Q: What does HSE06 give for Rb₂AgAuH₆ (I4/mmm, no. 139)?
A: The E_f is -0.12 eV per atom.

Q: What does MVS give for a 2D sheet of In₂Sb₂Se₃Te₃ (C2/m, no. 12) (2-layer)?
A: The theoretical bandgap energy is 1.11 eV.

Q: What does r2SCAN give for CrCo₄ (I4/m, no. 87) (remark: doubtful)?
A: The average DOS within approximately ±0.2 eV of the Fermi level is 1.026 states/eV per atom, the DOS spin polarization near EF is -60.23 % and the largest atomic spin magnetic moment is 2.568 Bohr magnetons.

Q: What does revTPSS give for MgBePo2 (P-4m2)?
A: The mean atomic volume is 30.7 A^3/atom.

Q: What does PBEsol give for BaSiSe₃ (C2/m, no. 12) (remark: without LO-TO splitting)?
A: The highest phonon wavenumber at q = 0 (without LO–TO splitting) is 460 cm-1.

Task: estimate the r2SCAN result for a Se dopant on an O site (Se_O) in Sr₄NiO₆ (R3̄c, no. 167) (Se doping level: 8.33%).
Answer: unit-cell parameter a 9.899 angstrom, c 12.20 angstrom, mean distance between the dopant and the closest atom 1.963 angstrom and relative change in mean atomic volume 7.266 %

Task: estimate the HSE06 result for a neutral Ni vacancy (V_Ni) (8-fold site) in SrY₂Ni₄Ga₂ (C2/m, no. 12) (27-atom supercell, referenced to the pure elements) (remark: doubtful: it includes the strain energy of another functional's geometry).
Answer: E_form 0.94 eV

Task: estimate the r²SCAN+SOC result for a Pb dopant on a Sn site (Pb_Sn) (site 1 of 2) in InSn₃Te₄ (P4/mmm, no. 123) (1-in-12 replacement) (remark: doubtful: it includes the strain energy of another functional's geometry).
Answer: energy of substitution -0.30 eV

Q: What does r2SCAN give for a (101) slab of EuFe₂P₂ (I4/mmm, no. 139) (10.6 Å thick) (remark: doubtful)?
A: The largest atomic spin magnetic moment is 6.794 Bohr magnetons.

Q: What does EAM (force field) give for a (112̄0) slab of Ni₂Cu₄Al (R3m, no. 160) (6.4 Å thick)?
A: The surface energy γ is 1.67 J/m^2.

Q: What does optB88-vdW give for a Bi dopant on a Mg site (Bi_Mg) in antifluorite Mg₂Ge (1-in-32 replacement) (remark: doubtful: it includes the strain energy of another functional's geometry)?
A: The energy of substitution is 1.96 eV.

Task: estimate the PBEsol result for W substituting for V in TaVSi2As2 (P4mm) (1 in 4).
Answer: unit-cell parameter a 3.437 angstrom, c 7.645 angstrom, ⟨dNN⟩ (dopant site, 9-fold coordination) 2.619 angstrom and relative change in mean atomic volume 0.931 %